First-principles data

DFT (r2SCAN) gives Ir2 Ni1 Ti1 (space group P4/mmm) an average net Bader charge per Ti atom of 1.60 e, an average net Bader charge per Ni atom of 0.01 e and an average net Bader charge per Ir atom of -0.80 e.
DFT (r2SCAN) gives Nb1 Pt12 Sn3 (space group P4/mmm) a g(EF) of 0.29 per eV per atom.